Calculated properties

* YAu2In, (11-20) film, about 9 Å thick (on the ordered crystal's own axes), with Pd for the outermost Au: DFT (r2SCAN) work function φ 3.9 eV
* AuAsTe, (010) film, about 8 Å thick (on the ordered crystal's own axes), with Bi for the outermost As: HSE03 work function φ 4.3 eV
* Au$_{2}$La (space group No. 74), (110)-oriented surface, 5.9 Å thin film: hybrid DFT (HSE06) work function φ 3.4 eV
* Fe$_{3}$Ti$_{2}$Zr (space group No. 123), (110)-oriented surface, 8.4 Å thin film: DFT (LDA) (remark: doubtful) work function φ 4.5 eV